Simulation summary

compound	space group	functional	result
tetragonal intermetallic Fe3Co	P4/nmm	r2SCAN meta-GGA	ρλ product along the least favorable axis 13.2 ×10⁻¹⁶ Ω m²; charge-current spin polarization Pj 65 %
CaNbF6	P-1	r2SCAN meta-GGA	hole effective mass at 5° from [01−1] 18 m₀; m* of holes at 19° from the normal to (100) 18 m₀
tetragonal lutetium ruthenium silicide (LuRu2Si2)	I4/mmm	r2SCAN meta-GGA	mean ε2 over 800–2500 nm (interband only, no Drude term) 24
monoclinic palladium zirconium sulfide (PdZr2S4)	Cm	r2SCAN meta-GGA	number of electrons in occupied 4d states per Pd atom 9.1; DOS-weighted average of E − E_VBM over occupied Pd 4d states -2.63 eV; number of electrons in occupied 4d states per Zr atom 2.7; number of electrons in occupied 3p states per S atom 4.6; DOS-weighted average of E − E_VBM over occupied S 3p states -3.66 eV